1. Al(CH3CH(CH2)CH3)2(iPr-amd) adsorbed on Al/Cu-terminated θ-CuAl2(101), iPr-amd: N,N'-diisopropylacetamidinate: detailed balance with unit sticking on optB88-vdW//rev-vdW-DF2 (remark: the same calculation in rev-vdW-DF2 missed its lab check on binding energies) log10 k_des (s⁻¹) at 200 °C 6.6, log10 k_des (s⁻¹) at 300 °C 9.0, log10 k_des (s⁻¹) at 400 °C 10.7
2. CH3I adsorbed on Si/Ti-terminated C54-TiSi2(131) (axes a < b < c): detailed balance with unit sticking on rev-vdW-DF2 (remark: this method missed its lab check on binding energies) log10 k_des (s⁻¹) at 200 °C 4.3, log10 k_des (s⁻¹) at 300 °C 6.1, log10 k_des (s⁻¹) at 400 °C 7.4
3. Al(N(CH3)2)2(dmap) adsorbed on Al-terminated NiAl(100), dmap: 1-dimethylamino-2-propoxide: detailed balance with unit sticking on optB88-vdW//rev-vdW-DF2 (remark: the same calculation in rev-vdW-DF2 missed its lab check on binding energies) log10 k_des (s⁻¹) at 200 °C -15.6, log10 k_des (s⁻¹) at 300 °C -9.3, log10 k_des (s⁻¹) at 400 °C -4.9
4. HCl adsorbed on Al/Ru-terminated RuAl(110): detailed balance with unit sticking on r²SCAN+rVV10//rev-vdW-DF2 (remark: the same calculation in rev-vdW-DF2 missed its lab check on binding energies; the slab's lower magnetic state isn't used) log10 k_des (s⁻¹) at 200 °C 9.5, log10 k_des (s⁻¹) at 300 °C 10.2, log10 k_des (s⁻¹) at 400 °C 10.8
5. Sc(Me-amd)Cp2 adsorbed on Sc/Si-terminated ScSi(010) (axes c < a < b), Me-amd: N,N'-dimethylacetamidinate: detailed balance with unit sticking on r²SCAN+rVV10//rev-vdW-DF2 (remark: the same calculation in rev-vdW-DF2 missed its lab check on binding energies; an adsorbate's ring lies on the surface, and has nearly left its metal; some starts fell apart, so it may be short-lived) log10 k_des (s⁻¹) at 200 °C -6.3, log10 k_des (s⁻¹) at 300 °C -1.4, log10 k_des (s⁻¹) at 400 °C 2.0
6. SiBr3N(CH3)2 adsorbate on the Si-terminated (021) surface of ZrSi2 (axis setting c < a < b): detailed balance with unit sticking on optB88-vdW//rev-vdW-DF2 (remark: the same calculation in rev-vdW-DF2 missed its lab check on binding energies) log10 k_des (s⁻¹) at 200 °C 9.2, log10 k_des (s⁻¹) at 300 °C 10.7, log10 k_des (s⁻¹) at 400 °C 11.7
7. CH2CHCHCH2 adsorbed on Al-terminated Ni2Al3(10-11): detailed balance with unit sticking on rev-vdW-DF2 (remark: this method missed its lab check on binding energies) log10 k_des (s⁻¹) at 200 °C -8.7, log10 k_des (s⁻¹) at 300 °C -4.0, log10 k_des (s⁻¹) at 400 °C -0.8
8. surface-bound SiH3Br on (210)-oriented HfSi (silicon termination, axial lengths b < c < a): detailed balance with unit sticking on optB88-vdW//rev-vdW-DF2 (remark: the same calculation in rev-vdW-DF2 missed its lab check on binding energies; some starts fell apart, so it may be short-lived) log10 k_des (s⁻¹) at 200 °C -0.8, log10 k_des (s⁻¹) at 300 °C 2.2, log10 k_des (s⁻¹) at 400 °C 4.3